Simulation summary

Calculations on an O atom (bonded to 2 In and 2 Ga; to 2 In and 1 Ga without the defect; 2.82 Å from the defect) at an O vacancy holding two H (charge +2; as one H on metal and a hydroxyl; the missing O was bonded to 1 In, 1 Ga and 1 Zn; nearest metals Ga at 1.6 Å, Zn at 2.0 Å, Zn at 3.0 Å, In at 3.0 Å and In at 3.6 Å) in low-density a-InGaZnO4 model with ρ = 5.24 g·cm⁻³ with HSE06 on r²SCAN geometries (remark: such values missed their lab check; a learned potential made the glass) yield a nuclear quadrupole coupling constant C_Q of ¹⁷O of 2.95 MHz.